Calculated properties

Calculations on a neutral Al-on-P antisite in Al2PAs in P-4m2 (32-atom cell) with DFT-PBE yield a mean radial displacement of the defect's first coordination shell (positive outward) of 0.143 angstrom and a maximum displacement of a host atom from its unrelaxed position of 0.232 angstrom.
Calculations on a neutral N vacancy in Ga4P3N in Amm2 (32-atom cell) with DFT (LDA) yield a mean radial displacement of the defect's first coordination shell (positive outward) of 0.165 angstrom and a maximum displacement of a host atom from its unrelaxed position of 0.370 angstrom.
With DFT (r2SCAN), we obtain for Vac(B)⁰ in B2 Hf1 in P-3m1 (54-atom cell) a mean radial displacement of the defect's first coordination shell (positive outward) of 0.074 angstrom and a maximum displacement of a host atom from its unrelaxed position of 0.074 angstrom.
With rev-vdW-DF2, we obtain for Ge(Te)⁰ (next to 6 Ge) in Ge2 Sb1 Sc1 Te5 in P3m1 (36-atom cell) a mean radial displacement of the defect's first coordination shell (positive outward) of -0.241 angstrom and a maximum displacement of a host atom from its unrelaxed position of 0.277 angstrom.
Calculations on In(Sc)⁰ (site 3 of 3) in ordered Sc0.5In0.5N in Pmm2 (24-atom cell) with DFT (r2SCAN) yield a mean radial displacement of the defect's first coordination shell (positive outward) of 0.036 angstrom and a maximum displacement of a host atom from its unrelaxed position of 0.052 angstrom.
Calculations on a neutral Ru-on-Ni antisite in RuNiAl3 in I4mm (25-atom cell) with DFT-PBEsol yield a mean radial displacement of the defect's first coordination shell (positive outward) of 0.003 angstrom and a maximum displacement of a host atom from its unrelaxed position of 0.060 angstrom.
With DFT-PBEsol, we obtain for Vac(I)⁰ in γ-CuI in F-43m (32-atom cell) a mean radial displacement of the defect's first coordination shell (positive outward) of 2.401 angstrom and a maximum displacement of a host atom from its unrelaxed position of 2.401 angstrom.
With DFT-PBEsol, we obtain for Vac(Ga)⁰ (site 1 of 4) in Al1 Ga2 N3 in Cm (24-atom cell) a mean radial displacement of the defect's first coordination shell (positive outward) of 0.168 angstrom and a maximum displacement of a host atom from its unrelaxed position of 0.173 angstrom.
Calculations on Vac(Cu)⁰ (next to 1 As, 4 Cu and 4 Sb) in ordered Cu2Sb0.5As0.5 in P4mm (24-atom cell) with DFT-PBEsol yield a mean radial displacement of the defect's first coordination shell (positive outward) of -0.019 angstrom and a maximum displacement of a host atom from its unrelaxed position of 0.061 angstrom.
Calculations on Vac(O)⁰ in Mo1 Na2 O4 in Fd-3m (28-atom cell) with DFT (r2SCAN) yield a mean radial displacement of the defect's first coordination shell (positive outward) of 0.326 angstrom and a maximum displacement of a host atom from its unrelaxed position of 0.327 angstrom.
With DFT-PBEsol, we obtain for Vac(Nb)⁰ (site 2 of 2) in Mo1 N4 Nb2 Ti1 in Pmm2 (32-atom cell) a mean radial displacement of the defect's first coordination shell (positive outward) of 0.065 angstrom and a maximum displacement of a host atom from its unrelaxed position of 0.095 angstrom.
With DFT-PBE, we obtain for a neutral As vacancy (next to 1 Ga and 3 In) in In4GaAs5 in Cm (30-atom cell) a mean radial displacement of the defect's first coordination shell (positive outward) of -0.167 angstrom and a maximum displacement of a host atom from its unrelaxed position of 0.646 angstrom.
Calculations on a neutral N vacancy (site 2 of 2) in Ti4CN3 in P4/mmm (32-atom cell) with DFT-PBEsol yield a mean radial displacement of the defect's first coordination shell (positive outward) of 0.077 angstrom and a maximum displacement of a host atom from its unrelaxed position of 0.083 angstrom.
Calculations on a neutral Zr vacancy in ZrMoSi in Fmmm (24-atom cell) with DFT-PBE yield a mean radial displacement of the defect's first coordination shell (positive outward) of -0.087 angstrom and a maximum displacement of a host atom from its unrelaxed position of 1.300 angstrom.
Calculations on Nb(Fe)⁰ in Fe4 Nb1 Zr1 in F-43m (24-atom cell) with DFT-PBE yield a mean radial displacement of the defect's first coordination shell (positive outward) of 0.057 angstrom and a maximum displacement of a host atom from its unrelaxed position of 0.077 angstrom.
Calculations on a neutral Te vacancy (site 2 of 2) in Te in C2 (under -2% of biaxial strain in the (11-20) plane, 24-atom cell) with PBE+D3(BJ) yield a mean radial displacement of the defect's first coordination shell (positive outward) of -0.118 angstrom and a maximum displacement of a host atom from its unrelaxed position of 0.241 angstrom.
With DFT-PBEsol, we obtain for a neutral Al vacancy (site 1 of 2) in GaAl2Sb3 in P3m1 (24-atom cell) a mean radial displacement of the defect's first coordination shell (positive outward) of -0.326 angstrom and a maximum displacement of a host atom from its unrelaxed position of 0.403 angstrom.
With DFT-PBE, we obtain for a neutral Mg vacancy (site 1 of 2) in Mg3ZnO4 in P-6m2 (32-atom cell) a mean radial displacement of the defect's first coordination shell (positive outward) of 0.162 angstrom and a maximum displacement of a host atom from its unrelaxed position of 0.215 angstrom.
Calculations on Vac(Pd)⁰ in Al1 Li2 Pd1 in F-43m (32-atom cell) with DFT-PBE yield a mean radial displacement of the defect's first coordination shell (positive outward) of -0.039 angstrom and a maximum displacement of a host atom from its unrelaxed position of 0.188 angstrom.
With DFT (LDA), we obtain for Vac(Ga)⁰ (site 1 of 3) in ordered Ga0.75Al0.25Sb in R3m (32-atom cell) a mean radial displacement of the defect's first coordination shell (positive outward) of -0.303 angstrom and a maximum displacement of a host atom from its unrelaxed position of 0.404 angstrom.
Calculations on Vac(Se)⁰ (site 4 of 4) in ordered W0.75Mo0.25Se2 in P-6m2 (36-atom cell) with PBE+D3(BJ) yield a mean radial displacement of the defect's first coordination shell (positive outward) of -0.080 angstrom and a maximum displacement of a host atom from its unrelaxed position of 0.089 angstrom.
Calculations on Ga(Cd)⁰ in defect chalcopyrite CdGa2Se4 in I-4 (under +3% of biaxial strain in the (001) plane, 35-atom cell) with DFT-PBEsol yield a mean radial displacement of the defect's first coordination shell (positive outward) of -0.093 angstrom and a maximum displacement of a host atom from its unrelaxed position of 0.103 angstrom.
Calculations on Vac(Si)⁰ (next to 3 Pd, 2 Si and 4 Ti) in Pd1 Si2 Ti1 in Pmc2_1 (32-atom cell) with DFT-PBEsol yield a mean radial displacement of the defect's first coordination shell (positive outward) of -0.054 angstrom and a maximum displacement of a host atom from its unrelaxed position of 0.358 angstrom.
Calculations on Vac(C)⁰ (site 2 of 2) in C2 Hf2 N3 Ti3 in R3m (40-atom cell) with DFT-PBEsol yield a mean radial displacement of the defect's first coordination shell (positive outward) of 0.073 angstrom and a maximum displacement of a host atom from its unrelaxed position of 0.101 angstrom.